DFT results

Q: What does PBEsol on r2SCAN+rVV10 geometries give for a free-standing Hf0.5Zr0.5O2 slab (parent phase: tetragonal P42/nmc, orientation: (101), cation layers: 6) (orientation referred to a 3.6 × 3.6 × 5.2 Å cell, alternate Hf and Zr planes, clean slab, 2 Sm replacing Hf and 1 O vacancy per 45 Å² lateral cell, dopants at the surface cation layer) (remark: not checked against measurements; the doped film is only metastable)?
A: The solution energy (taking up bixbyite Sm2O3 and giving off monoclinic HfO2) is -0.978 eV per Sm and the change on doping in the vacuum-level step (face near the dopants minus far face) is -0.22 eV.